Computed values

Q: What does a test of r2SCAN's magnetic order (no splitting calculated) give for SrCuCrS₃ [Cmcm]?
A: The HSE06 mean altermagnetic band splitting is 0.000 eV.

Q: What does PBE give for Cs3BO3 [P63/m]?
A: The mass density is 3.84 g/cm^3, the ΔE vs. competing phases is 5 meV atom⁻¹ and the cohesive energy is 4.38 eV/atom.